Computed values

We ran LDA on GeBi3SbS7 in P3m1, trigonal and found that its directional harmonic mean hole mass ⟨1/m_h*⟩⁻¹ is 0.338 m_e.
We ran r2SCAN on Cd4SeSTe2 in Pm, monoclinic and found that its directional harmonic mean hole mass ⟨1/m_h*⟩⁻¹ is 0.245 m_e.